{"compound": "H-terminated Si(110) except at the reaction site", "system": "reaction SiH3CH3(g) → SiH2CH3* + H* (dissociative adsorption) at two top atoms that face each other across a trough (bare Si and bare Si), 1.25 nm² cell", "method": "r2SCAN+rVV10", "TS distance between the two Si atoms that become bonded [angstrom]": 3.38, "d(H–Si) at the TS (bond formed) [angstrom]": 1.72, "transition-state interatomic distance of the Si–H bond broken in the reaction [angstrom]": 1.62, "lower bound on the size of the imaginary frequency along the reaction coordinate at the TS [cm^-1]": 64}